ditantalum silicide (I4/mcm, tetragonal), chlorine in an interstitial position (Cl_i) by r2SCAN + defect scattering theory (remark: not checked against measurements; spin-orbit coupling would change it) → direction-averaged residual resistivity per atomic percent in the dilute limit 50.7 μΩ cm per at.%, a-axis residual resistivity per atomic percent in the dilute limit 55.0 μΩ cm per at.%, Δρ0,c per at.% in the dilute limit 41.9 μΩ cm per at.%
Cu_2 on ML 1T-PtSe2, most stable cluster geometry obtained, surface reaction not included by DFT (PBEsol) (remark: the same calculation in r2SCAN+rVV10 missed its lab check) → −E_form per atom of the adsorbed cluster, relative to isolated adatoms (positive = stable) 0.14 eV, detachment energy of one atom to an isolated adatom 0.28 eV, energy per metal atom referenced to the bulk phase of the metal 1.77 eV, binding energy per atom relative to free atoms (positive = bound) 2.30 eV
H2O adsorbed on the clean Pd(111) surface, molecular adsorption, coverage 0.95 nm⁻² by vdW-DF2 (remark: the same calculation in r2SCAN+rVV10 missed its lab check) → adsorption energy, defined as E(adsorbate/surface) − E(surface) − E(free adsorbate) -0.31 eV
TiSi (Pnma), 0.2 at.% excess Ti by r2SCAN + transition-state theory with r2SCAN vibrations (remark: this method missed its lab check on diffusion in compounds; leaves out a mechanism that could be faster; a lower path may exist; uses lower magnetic states in which it wasn't relaxed) → Ea(Si, ∥ c, 300 °C) for net transport, non-tracer 3.09 eV, lg D of Si parallel to c at 100 °C, mass-transport diffusivity rather than tracer diffusivity, D in cm² s⁻¹ -45.2, lg D of Si parallel to c at 300 °C, mass-transport diffusivity rather than tracer diffusivity, D in cm² s⁻¹ -30.5, lg D of Si parallel to c at 400 °C, mass-transport diffusivity rather than tracer diffusivity, D in cm² s⁻¹ -26.5, D0,c(Si), net-transport diffusivity, not tracer 0.0005 cm²/s, activation volume for net-transport (non-tracer) diffusion of Si along the c axis 0.70 atomic volumes